[r²SCAN-D4/SMD//B3LYP-D4 with 12 explicit outer waters] the aqueous equilibrium [RuO3(OH)(H2O)] ⇌ [RuO4]⁻ + H2O + H⁺ (remark: the same calculation in ωB97M-V/SMD missed its lab check; the method's mean absolute error on like measurements is 2.6 log units; spin-contaminated): acid dissociation constant (pKa) at 25 °C = -1.2
[ωB97M-V/SMD//B3LYP-D4 with 12 explicit outer waters plus a DLPNO-CCSD(T) correction found without them] aqueous deprotonation with ligand loss [VO2(C3H4O4)(H2O)3]⁺ → [VO(C3H2O4)(OH)(H2O)2] + H2O + H⁺, ligand, in any protonation state: malonate (remark: the same calculation in ωB97M-V/SMD missed its lab check; the method's mean absolute error on like measurements is 1.9 log units): acid dissociation constant (pKa) at 25 °C = 0.3
[ωB97M-V/C-PCM//B3LYP-D4 with no outer waters and a literature proton hydration energy] [Nb(C6H6O7)(OH)3] = [Nb(C6H5O7)(OH)3]⁻ + H⁺ in aqueous solution, ligand, in any protonation state: citrate (remark: the same calculation in ωB97M-V/SMD missed its lab check): acid dissociation constant (pKa) at 25 °C = -3.8
[ωB97M-V/C-PCM//B3LYP-D4 with no outer waters and a literature proton hydration energy] [Cu(HSO4)(H2O)3] = [Cu(SO4)(H2O)3]⁻ + H⁺ in aqueous solution, ligand, in any protonation state: sulfate (remark: the same calculation in ωB97M-V/SMD missed its lab check): acid dissociation constant (pKa) at 25 °C = 0.2